DFT results

diamond cubic Si in Fd-3m, Bi on Si's site next to interstitial Ni, net spin 0 μB at charge +1 and 1 μB at charge 0 by r2SCAN (remark: the pair isn't bound at some charges; depends on the cell's size) => ΔQ (+1/0) 0.51 amu^½ Å, ΔR_max between charge states +1 and 0 0.04 Å